Computed values

| crystal | space group | case | functional | remark | result |
|---|---|---|---|---|---|
| 3C-silicon carbide | F-43m | point defect Sn_C, 1 × 10^20 defects per cm^3, each with charge +3 and 3 unpaired electrons, no phonon scattering by free carriers | PBEsol (partly with r2SCAN force constants) + T-matrix and Boltzmann transport | the same calculation in r2SCAN missed its lab check on dopants that give free carriers; the defect's scattering is probably a little low; leaves out scattering by the defect's spin or reorientation; from a small supercell, whose images affect the defect strongly | mean phonon-defect scattering rate from the force-constant change alone (2 THz) 0.38 ns⁻¹; mean phonon-defect scattering rate from the force-constant change alone (3 THz) 2.0 ns⁻¹; mean phonon-defect scattering rate from the force-constant change alone (4 THz) 8.4 ns⁻¹; mean phonon-defect scattering rate from the force-constant change alone (6 THz) 240 ns⁻¹; mean phonon-defect scattering rate from the force-constant change alone (8 THz) 170 ns⁻¹; mean phonon-defect scattering rate from the force-constant change alone (12 THz) 140 ns⁻¹ |
| bilayer of H-WSeTe (Te-W-Se from the bottom) on H-WSeTe (Se-W-Te from the bottom) in AbA CbC stacking | - | stacking order: bottom → top, anions: uppercase | DFT (LDA) | not checked against measurements | energy relative to AbA BaB stacking 68.07 meV per unit cell; interlayer spacing between the facing atomic planes 3.753 Å; interlayer shear mode of rigid layers 4.0 cm-1; interlayer breathing mode of rigid layers 18.7 cm-1 |
| NbB2 | P6/mmm | interstitial Rh | RPBE on r2SCAN geometries | not checked against measurements; it pushes an atom of B off its site | solution energy (against bulk Rh) 5.79 eV |
| pre-reactive complex for the protonolysis reaction NbCl2F3 + HCl → NbCl3F2 + HF in the gas phase | - | spin singlet | PW6B95-D3(BJ)//ωB97X-D3(BJ) | not checked against measurements | enthalpy at 298 K relative to the separated reactants -17.1 kJ/mol |
| Rh growth on Rh(100) by thermal ALD with alternating Rh(cod)(acac) and H2 exposures | - | doses: 10 Pa for 2 s then 100 Pa for 10 s, with 5 s purges, acac: acetylacetonate, cod: 1,5-cyclooctadiene | a mean-field microkinetic model on optB88-vdW//rev-vdW-DF2 (worse than guessing on published processes) | this model missed its lab check; the model has no sink for the precursor's carbon, so any that stays limits growth; no growth of Rh; that may be false, as this functional puts deposition too far uphill | net Rh growth per cycle (200 °C) 0.015 atoms/nm² |
| porous low-k organosilicate glass (SiCOH) with two methyl groups per three Si atoms (simulated as Si27C18O45H54) | - | reaction Si-CH3 + CH3OH → Si-OCH3 + CH4 of one molecule with one Si-CH3 bond, a single 1.84 Å bond, picked for its low TS energy, between the attacked Si (bound to 3 O, 1 C) and the leaving C (bound to 3 H, 1 Si, angles to the bond 110°, 111°, 111°) | r2SCAN on r2SCAN+rVV10 geometries | barely checked against measurements; the glass is a bond-switching model; probably about 0.2 eV too low, to judge by coupled cluster on molecules | transition-state energy (relative to the free gas and the empty glass) 1.73 eV; activation barrier (from the molecule's lowest state beside the bond) 2.03 eV |
| hydroxylated α-Al2O3(0001), with 15.3 bridging OH per nm² | - | band of the Hf-O stretch of OH bonded to Hf (one mode per cell) at the reacting site after the step O-H* + O-Hf(OH)3* → (O)2Hf(OH)2* + H2O (earlier: HfCl4 binds at O-H and loses Cl as HCl, then H2O replaces the grafted group's Cl with OH, releasing HCl (three times)), 1.4 nm² cell | DFT-PBEsol | such values missed their lab check in r2SCAN+rVV10; the product may have lower forms | harmonic wavenumber 616 cm-1 |
| OH-terminated α-cristobalite SiO2(101) with 4.9 OH nm⁻² as single silanols | - | reaction Si-O-H* + ZrCl4 → Si-O-ZrCl3* + HCl (next cycle's ligand exchange; following O-H* + SiCl4 → O-SiCl3* + HCl and then O-SiCl3* + H2O → O-SiCl2(OH)* + HCl and then O-SiCl2(OH)* + H2O → O-SiCl(OH)2* + HCl and then O-SiCl(OH)2* + H2O → O-Si(OH)3* + HCl; the grafted Si is bonded to one O of the surface), lateral cell size 1.63 nm² | r2SCAN+rVV10 | - | highest occupied level of the slab (before the step, relative to vacuum) -7.95 eV; lowest unoccupied level of the slab (before the step, relative to vacuum) -1.39 eV; change in the cell's outward dipole (at the transition state, from the surface before the step) -0.53 e Å |